Computed values

AgCu$_{2}$Al (P4mm) was studied in DFT (PBEsol), where its V/N equals 13.5 A^3/atom. Within OFR2, CsRb$_{2}$Au$_{3}$SbAs (R3m) is found to have a V/N of 31.7 A^3/atom.